Q: What does r2SCAN+rVV10 give for Na3Tm2BiSe6 [C2/m, monoclinic]?
A: The distance to the next valence band is 0.11 eV.

Task: estimate the r2SCAN+rVV10 result for BaAg2ZrBr8 [P-1, triclinic].
Answer: distance to the next valence band 0.15 eV

Task: estimate the r2SCAN meta-GGA result for NaPr(SeO4)2 [P-1, triclinic].
Answer: distance to the next valence band 0.06 eV

Task: estimate the r2SCAN+rVV10 result for As2Se2S [R-3m, rhombohedral].
Answer: distance to the next valence band 0.79 eV

Task: estimate the r2SCAN+rVV10 result for uzonite (tetraarsenic pentasulfide).
Answer: distance to the next valence band 0.00 eV

Q: What does r2SCAN+rVV10 give for C6H16N2O10Te2V2 [P-1]?
A: The distance to the next valence band is 0.27 eV.

Task: estimate the r2SCAN+rVV10 result for CsTbBeSe3 [Cmcm, orthorhombic].
Answer: distance to the next valence band 0.00 eV

Task: estimate the r2SCAN+rVV10 result for CsRbSnSe3 [C2/m, monoclinic].
Answer: distance to the next valence band 0.00 eV

Q: What does r2SCAN+rVV10 give for C6H10N2O4 [Ibam, orthorhombic]?
A: The distance to the next valence band is 0.17 eV.

Q: What does r2SCAN+rVV10 give for Na3NdTm2Te6 [C2/m, monoclinic]?
A: The distance to the next valence band is 0.00 eV.

Task: estimate the r2SCAN+rVV10 result for PbCeBr6 [R-3].
Answer: distance to the next valence band 0.35 eV

Q: What does r2SCAN meta-GGA give for LaZnSbO [P4/nmm, tetragonal]?
A: The distance to the next valence band is 0.00 eV.

Q: What does r2SCAN meta-GGA give for MgCdPtO4 [Imma]?
A: The distance to the next valence band is 0.22 eV.

Q: What does r2SCAN meta-GGA give for Ba2AcSbO6 [R-3]?
A: The distance to the next valence band is 0.00 eV.

Task: estimate the r2SCAN meta-GGA result for CdAlRhS4 [P4122, tetragonal].
Answer: distance to the next valence band 0.00 eV

Task: estimate the r2SCAN meta-GGA result for Li3Y3ZrO8 [C222, orthorhombic].
Answer: distance to the next valence band 0.08 eV